{"compound": "hydroxylated β-Ga₂O₃ substrate, (010) face, OH site density 5.8 nm^-2 (terminal) and 5.8 nm^-2 (bridging)", "system": "reaction O-H* + TiCl4 → O-TiCl3* + HCl (first ligand exchange), 1.37 nm² simulation cell", "method": "rev-vdW-DF2//r2SCAN+rVV10", "remark": "not checked against measurements", "adsorption energy before reaction (negative if bound) [eV]": -1.50, "overall reaction energy at the best site found, separated reactants to separated products [eV]": -1.06}